DFT results

Compound  Symmetry  Case  Functional  Remark  Isotropic part of the ²⁹Si hyperfine tensor [MHz]  Axial spin-dipolar term b of the ²⁹Si A-tensor (A∥ = a_iso + 2b) [MHz]
4H-SiC  P63mc  Se on C's site, 4H polytype, charge +1, spin 1/2, on the hexagonal site of C, about Cs symmetry, nucleus: Si with 3 C at 1.84 Å and 1 Se at 2.35 Å, with the most spin  HSE06  the isotropic part lacks core polarization  -63.6  -33.2
α-quartz SiO2  P3221  S on O's site next to Sn on Si's site, charge -1, spin 1/2, about C1 symmetry, nucleus: Si with 4 O at 1.57 to 1.63 Å, 3.37 Å from the atom with the most spin  PBEsol on HSE06 geometries  the isotropic part lacks core polarization  -12.1  -0.55
diamond cubic Si  Fd3̄m  interstitial Mn atom next to substitutional Au, charge +1, spin 3/2, about C3v symmetry, nucleus: Si with 4 Si at 2.34 to 2.42 Å and 1 Mn at 2.51 Å, 2.51 Å from the atom with the most spin, mean of 3 alike  r²SCAN on HSE06 geometries  may be spin-contaminated; sensitive to the k-mesh; the isotropic part lacks core polarization  0.77  2.13
beta-Si3N4  P63/m  Ge on Si's site next to Hf on Si's site, charge -1, spin 1/2, about C1 symmetry, nucleus: Si with 4 N at 1.68 to 1.78 Å, 2.89 Å from the atom with the most spin, the lower in isotropic coupling's size of 2 such  DD-PBE0 on HSE06 geometries  this charge is never the stable one; the isotropic part lacks core polarization  1.64  -6.48